According to DFT-LDA, tetragonal yttrium phosphate has a heat of formation of -3.41 eV/atom. At the r2SCAN+D3 level, L12 scandium trialuminide shows a mean atomic volume of 16.8 A^3/atom.